Crystal & Symmetry & Case & Method & Remark & Result \\
\hline
gaseous Ta(CH3O)4(HCOO) & - & - & ωB97X-D3(BJ) & - & magnitude of the dipole moment 0.78 D \\
phosphosilicate glass with one P to eight Si (modelled as Si32P4O74) & - & reaction P=O + HCl → P(Cl)-OH of one molecule with one P=O bond, at one 1.45 Å bond picked as typical, with the attacked P bonded to O at 1.45, O at 1.57, O at 1.58 and O at 1.58 Å, and the double bond's O to 1 P, at the transition state & r2SCAN+rVV10 & the glass is a bond-switching model & QTAIM charge of the attacked P center 3.64 e; Bader charge of the double-bond O -1.41 e; Bader charge on the Cl atom of the molecule -0.64 e; net Bader charge on the transferring H 0.67 e \\
amorphous mixed oxide of indium, gallium and zinc in the atomic proportions 4:1:1 & - & In atom (neighbours O at 2.13, 2.13, 2.18, 2.21 and 2.23 Å; H at 1.86 Å; nearest metal Ga at 3.13 Å; 1.86 Å from the defect) at an O vacancy with one H 4.1 Å away (charge -1; as H on metal; the missing O was bonded to 3 In and 1 Ga; the metals nearest to the vacant site are In at 1.6 Å, In at 1.7 Å, In at 2.5 Å, In at 3.3 Å and In at 3.4 Å) & LAK on r2SCAN geometries & such values missed their lab check, which had only other elements; a learned potential made the glass; it may ionize in a larger cell; metals trap two of the electrons, and in HSE06 such forms are almost never as stable as charge +1; the sign means little, as η is near 1 & indium-115 quadrupolar coupling C_Q -115 MHz; quadrupolar asymmetry 0.90 \\
the reaction Zr(C2H5)I3* → ZrI3* + C2H5* on Al-terminated D023-ZrAl3(110) & - & - & harmonic transition-state theory on RPBE//rev-vdW-DF2 & - & log10 of the rate constant of the forward reaction in s⁻¹ at 200 °C 9.2; log10 of the rate constant of the forward reaction in s⁻¹ at 300 °C 9.9; log10 of the rate constant of the forward reaction in s⁻¹ at 400 °C 10.5; lg(k_rev/s⁻¹) at 300 °C, site-normalised, unit coverages 7.6 \\
baddeleyite-type hafnium oxide & - & indium-nitrogen pair (InHf–NO), charge +1, spin 1/2, on the O site with 3 Hf at a mean 2.08 Å, about C1 symmetry, nucleus: Hf with 7 O at 2.05 to 2.27 Å, 3.08 Å from the atom with the most spin & DD-PBE0 on HSE06 geometries & - & Voronoi spin population of the atom 0.005 electrons \\
gas-phase reaction PtHCl(CO)₂ + H₂ → PtH₂(CO)₂ + HCl & - & - & ωB97M-V//ωB97X-D3(BJ) & this method missed its lab check on transition metals' reaction enthalpies & heat of reaction ΔH at 298 K 29.4 kJ/mol; ΔGr at 1 bar and 100 °C 21.1 kJ/mol; ΔGr at 1 bar and 200 °C 18.8 kJ/mol; ΔGr at 1 bar and 300 °C 16.6 kJ/mol; ΔGr at 1 bar and 400 °C 14.5 kJ/mol \\
bare GaN(10-10) & - & F atom (bonded to Ga of the surface) of the adsorbed product of the step WF6 → WF5* + F*, coverage 1.01 per nm² & PBEsol ΔSCF on r2SCAN+rVV10 geometries & not checked against measurements; the product may have lower forms & F 1s core-level shift (CLS) from the line of F bound to W in gas-phase WF₆ -4.49 eV \\
InAl₃As₄ & No. 215 & palladium substituting for aluminum (PdAl), chemically ordered alloy, elemental reservoirs (Δμi = 0 for all species) & r2SCAN with HSE06 band edges & not checked against measurements & midgap formation energy 2.38 eV; energetically most favorable charge state, Fermi level halfway between VBM and CBM -1 e \\
amorphous indium zinc oxide with an atomic In:Zn ratio of 2:1 & - & O atom (bonded to 4 In; 3.67 Å from the defect) at interstitial H (charge -1; as a hydroxyl; nearest metals In at 2.4 Å, In at 2.7 Å, In at 2.7 Å, In at 3.3 Å and In at 3.4 Å) & HSE06 on r2SCAN geometries & such values missed their lab check; a learned potential made the glass; it may ionize in a larger cell; metals trap two of the electrons, and in HSE06 such forms are almost never as stable as charge +1 & ¹⁷O NMR quadrupolar coupling parameter C_Q -2.06 MHz \\
hexagonal La2O3 & P-3m1 & Hf on La's site next to Zr on La's site, charge 0, on the O site with 4 La at 2.37 to 2.45 Å, atom: O with 1 Hf at 2.08 Å, 1 Zr at 2.18 Å and 2 La at 2.48 to 2.49 Å, 2.1 Å from the defect & PBEsol ΔSCF on r2SCAN geometries & such values missed their lab check & O 1s core-level shift relative to the same site in the perfect crystal 0.32 eV; O 1s XPS chemical shift vs. the mean of all oxygen sites in the defect-free crystal 0.44 eV \\
α-quartz germanium dioxide & No. 152 & hafnium-vacancy pair (HfGe–VGe), charge -1, spin 1/2, about C1 symmetry, nucleus: Ge with 4 O at 1.73 to 1.85 Å, 2.73 Å from the atom with the most spin & DD-PBE0 on HSE06 geometries & - & CQ(⁷³Ge) -31.9 MHz; Voronoi spin population of the atom -0.002 electrons \\
short-circuited W(110)/Pca2_1-Hf₀.₅Zr₀.₅O₂(001)/W(110) heterostructure & - & film of 8 cation layers, cation-ordered alloy, lattice-matched bcc W, sharp interfaces and one domain, cubic fluorite as the P = 0 reference, first metal plane of the top electrode made of Mo, P down, away from the top interface & PBEsol on r2SCAN+rVV10 geometries & not checked against measurements & out-of-plane electric field in the film (negative when opposite to the polarization) 2.2 MV/cm \\
near-interface Ge dangling bond with two Si and one Ge back-bonds at SiO₂ on strain-relaxed Si₀.₅Ge₀.₅(001) & - & 0.9 Å into the Si0.5Ge0.5 from interface 1, total charge 0, reaction: Ge• + HCl → Ge-Cl + H & HISS & one path at one site in one model; the released atom ends up bonded, not free; an end point may not be fully relaxed; the path dips below its end; the products have a lower arrangement; not checked against measurements & energy change from the isolated neutral dangling bond and gaseous HCl to the final state 0.66 eV \\
monoclinic ZrO2 & P21/c & Mg on Zr's site next to Ta on Zr's site, charge -2, spin 1/2, about C1 symmetry, nucleus: Zr with 7 O at 1.98 to 2.37 Å, 3.87 Å from the atom with the most spin & DD-PBE0 on HSE06 geometries & not checked against measurements & quadrupolar coupling constant of ⁹¹Zr -31.4 MHz \\
gaseous Zr(OEt)4 & - & name: tetraethoxozirconium & binary-encounter-Bethe (BEB) theory on G0W0 levels//ωB97X-D3(BJ) & not checked against measurements & peak value of the total electron ionisation cross-section Q_ion 36.0 Å²; electron energy E_max at peak ionization cross section 78 eV \\
complex formation in water (C₂H₄O₃ + [Ge(OH)₆]²⁻ → [Ge(C₂H₂O₃)(OH)₄]²⁻ + 2 H₂O) & - & ligand, in any protonation state: glycolate & ωB97M-V/C-PCM//B3LYP-D4 with no outer waters & not checked against measurements, and ωB97M-V/SMD's mean absolute error on binding constants is 9.3 log units & decimal logarithm of the equilibrium constant K at 25 °C 17.8 \\